Calculated properties

r2SCAN+rVV10 run on initially bare HfO₂(1̄11) (monoclinic phase) + 1.5 HF/nm² adsorbed, 1.31 nm² surface cell (remark: from a provisional projection) finished: mean ICOHP of the intact O–Hf back bonds before modification, for surface O bonded to 1 H of the added atoms = -7.00 eV, mean ICOHP of the intact O–Hf back bonds after modification, for surface O bonded to 1 added H = -4.23 eV